Ni at the Si position (NiSi) in 4H-silicon carbide (4H polytype, charge 0, spin 1, on the hexagonal site of Si, about Cs symmetry, nucleus: C with 3 Si at 1.86 Å and 1 Ni at 1.95 Å, 1.95 Å from the atom with the most spin) was studied in PBEsol on HSE06 geometries, where its isotropic ¹³C hyperfine coupling constant equals 19.8 MHz, its dipolar ¹³C hyperfine coupling constant T (A∥ = a_iso + 2T) equals 10.2 MHz and its atomic spin population (Voronoi partitioning) equals 0.240 electrons.